Computed values

Q: What does transition-state theory on rev-vdW-DF2//r²SCAN+rVV10 give for the reaction SiH4(g) + H* → SiH3* + H2(g) (exchange with a surface group; the molecule's H atom bonds to the surface group's H atom, and the rest of the molecule stays on the surface) at a surface P atom on H:InP(001)-2×2 (1 H/dimer, cell area 1.39 nm²) (remark: not checked against measurements)?
A: The log₁₀ of the rate of crossing the barrier from the gas, per free site, in s⁻¹, at p = 1 Torr and T = 400 °C is -6.1, the log₁₀ of the rate of crossing the barrier from the gas, per free site, in s⁻¹, at p = 1 Torr and T = 550 °C is -4.4, the log₁₀ of the rate of crossing the barrier from the gas, per free site, in s⁻¹, at p = 1 Torr and T = 700 °C is -3.2, the log10(k/s⁻¹) from the adsorbed state at 400 °C is 1.1 and the log10(k/s⁻¹) from the adsorbed state at 550 °C is 3.0.

Q: What does transition-state theory on rev-vdW-DF2//r²SCAN+rVV10 give for the reaction SiCl2(g) + H* → SiHCl2* (insertion in a surface bond) at a surface Si atom that is rebonded to a step on stepped H-covered Si(001)-(2×1) with SB steps of the rebonded type (surface supercell of 4.73 nm²) (remark: not checked against measurements)?
A: The log₁₀ of the rate of crossing the barrier from the gas, per free site, in s⁻¹, at p = 1 Torr and T = 400 °C is 0.4, the log₁₀ of the rate of crossing the barrier from the gas, per free site, in s⁻¹, at p = 1 Torr and T = 600 °C is 0.7, the log₁₀ of the rate of crossing the barrier from the gas, per free site, in s⁻¹, at p = 1 Torr and T = 800 °C is 0.9, the log₁₀ of the rate of crossing the barrier from the gas, per free site, in s⁻¹, at p = 1 Torr and T = 1000 °C is 1.1, the log10(k/s⁻¹) from the adsorbed state at 400 °C is 6.9 and the log10(k/s⁻¹) from the adsorbed state at 600 °C is 8.1.

Q: What does transition-state theory on RPBE//r²SCAN+rVV10 give for the ligand transfer F* + Al(CH3)3 → CH3* + AlF(CH3)2, which hands CH3 to a top Al atom (originally bonded to 6 F) on 6-fold site of α-AlF3(01-12) (cell area 1.92 nm²) (remark: r2SCAN+rVV10 missed its lab check on barriers; a higher saddle may lie on the way; a lower path may exist; much of the barrier may be the way back from a partly reacted state; the products lie above the transition state; the saddle may be that of another motion)?
A: The log10 of the rate per vacant site in s⁻¹ for barrier crossing from the gas phase, 1 Torr and 250 °C is -8.9, the log10 of the rate per vacant site in s⁻¹ for barrier crossing from the gas phase, 1 Torr and 350 °C is -7.6, the log10(k/s⁻¹) from the adsorbed state at 150 °C is -2.3, the log10(k/s⁻¹) from the adsorbed state at 250 °C is 0.8 and the log10(k/s⁻¹) from the adsorbed state at 350 °C is 2.9.

Q: What does transition-state theory on HSE06-D3(BJ)//r²SCAN+rVV10 with a CCSD(T) cluster correction give for the etch step (*O)SiF3 + HF(g) → *OH + SiF4(g) (HF breaking the last Si-O back bond; once the site has reacted with 1 HF) on a-SiO2 surface at a coverage of 4.1 F nm⁻² (Si center with bond distances of 1.56, 1.57 and 1.57 Å to F and 1.61 Å to O before reaction, 1.61 Å bond cleaved, 1.45 nm² simulation cell) (remark: r2SCAN+rVV10 missed its lab check on barriers; one patch of a glass that a learned potential made; one site of one small amorphous model; the surface is metastable, as it has a lower form)?
A: The base-10 logarithm of the reaction rate in s⁻¹ per unoccupied site, starting from the gaseous reactant at 1 Torr and 25 °C is -14.5, the base-10 logarithm of the reaction rate in s⁻¹ per unoccupied site, starting from the gaseous reactant at 1 Torr and 250 °C is -7.3, the base-10 logarithm of the reaction rate in s⁻¹ per unoccupied site, starting from the gaseous reactant at 1 Torr and 600 °C is -3.3, the log10(k/s⁻¹) for barrier crossing from the adsorbed state at 25 °C is -8.2 and the log10(k/s⁻¹) for barrier crossing from the adsorbed state at 250 °C is 0.1.

Task: estimate the transition-state theory on r²SCAN+rVV10 result for the etch step (*Ge)2SiCl2 + HCl(g) → (*Ge)SiCl3 + *GeH (HCl breaking the Si-Ge back bond; once the site has reacted with 1 Cl2) on chlorine-passivated Si0.5Ge0.5(100)-2×1 surface with a single Cl bonded to every dimer atom (central Si with r(Si–Cl) = 2.03, 2.09 Å and r(Si–Ge) = 2.37, 2.43 Å before reaction, scissile bond 2.37 Å, A_cell = 1.22 nm²) (remark: this method missed its lab check on barriers; a lower path may exist; includes the strain of a crowded layer; one random arrangement of the alloy; other bonds change too).
Answer: base-10 logarithm of the reaction rate in s⁻¹ per unoccupied site, starting from the gaseous reactant at 1 Torr and 25 °C -21.8, base-10 logarithm of the reaction rate in s⁻¹ per unoccupied site, starting from the gaseous reactant at 1 Torr and 250 °C -11.5, base-10 logarithm of the reaction rate in s⁻¹ per unoccupied site, starting from the gaseous reactant at 1 Torr and 600 °C -5.9, log10(k/s⁻¹) for barrier crossing from the adsorbed state at 25 °C -15.7 and log10(k/s⁻¹) for barrier crossing from the adsorbed state at 250 °C -4.3

Task: estimate the transition-state theory on HSE06-D3(BJ)//r²SCAN+rVV10 result for the reaction O-TiCl3* + H2O → O-TiCl2(OH)* + HCl (co-reactant's ligand exchange; following O-H* + TiCl4 → O-TiCl3* + HCl; the grafted Ti is bonded to one O and one OH of the surface) on hydroxylated anatase TiO2(001) surface with a terminal OH density of 4.7 nm⁻² (surface supercell of 1.28 nm²) (remark: r2SCAN+rVV10 missed its lab check on barriers; a higher saddle may lie on the way; the barrier may be largely the molecule's release from another site).
Answer: log₁₀ of the rate of crossing the barrier from the gas, per free site, in s⁻¹, at p = 1 Torr and T = 200 °C 1.6, log₁₀ of the rate of crossing the barrier from the gas, per free site, in s⁻¹, at p = 1 Torr and T = 300 °C 1.7, log₁₀ of the rate of crossing the barrier from the gas, per free site, in s⁻¹, at p = 1 Torr and T = 400 °C 1.7, log10(k/s⁻¹) from the adsorbed state at 100 °C 0.5, log10(k/s⁻¹) from the adsorbed state at 200 °C 3.0 and log10(k/s⁻¹) from the adsorbed state at 300 °C 4.6

Q: What does transition-state theory on rev-vdW-DF2//r²SCAN+rVV10 give for the etch step (*N)2SiF2 + Cl2(g) → (*N)SiClF2 + *NCl (Cl2 breaking the Si-N back bond; once the site has reacted with 1 HF; the site also has a dative bond to *NH2) on β-Si3N4(0001) with 6.0 NH2 and 6.0 NH per nm² (1.50 nm² cell) (remark: r2SCAN+rVV10 missed its lab check on barriers; a higher saddle may lie on the way; a lower path may exist)?
A: The log10 of the rate per vacant site in s⁻¹ for barrier crossing from the gas phase, 1 Torr and 25 °C is -13.0, the log10 of the rate per vacant site in s⁻¹ for barrier crossing from the gas phase, 1 Torr and 250 °C is -6.5, the log10 of the rate per vacant site in s⁻¹ for barrier crossing from the gas phase, 1 Torr and 600 °C is -2.9, the log10(k/s⁻¹) from the adsorbed state at 25 °C is -11.7, the log10(k/s⁻¹) from the adsorbed state at 250 °C is -1.3 and the log10(k/s⁻¹) from the adsorbed state at 600 °C is 4.2.

Task: estimate the transition-state theory on HSE06-D3(BJ)//r²SCAN+rVV10 result for the reaction SiCl4(g) → SiCl3* + Cl* (dissociative adsorption; SiCl3 goes to the C atom and Cl to the Si atom) at two bonded surface atoms (bare Si and bare C) on otherwise H-covered 4H-SiC(11-20) (1.07 nm² cell) (remark: r2SCAN+rVV10 missed its lab check on barriers).
Answer: log₁₀ of the rate of crossing the barrier from the gas, per free site, in s⁻¹, at p = 1 Torr and T = 1100 °C 1.9, log₁₀ of the rate of crossing the barrier from the gas, per free site, in s⁻¹, at p = 1 Torr and T = 1350 °C 1.9, log₁₀ of the rate of crossing the barrier from the gas, per free site, in s⁻¹, at p = 1 Torr and T = 1600 °C 2.0, log10(k/s⁻¹) from the adsorbed state at 1100 °C 10.1, log10(k/s⁻¹) from the adsorbed state at 1350 °C 10.3 and log10(k/s⁻¹) from the adsorbed state at 1600 °C 10.5